DFT results

| crystal | space group | method | result |
|---|---|---|---|
| Na14F13 | Fm-3m | r2SCAN | computed Kane energy at the minimum direct band gap 1.06 eV |
| Al3 Ba1 In1 | I4mm | r2SCAN | hyperbolic bandwidth 0.14 eV; chroma C* 2; CIE L* 83; a* -1; b* component in CIE L*a*b* color space -2; minimum plasma energy over polarizations 2.13 eV |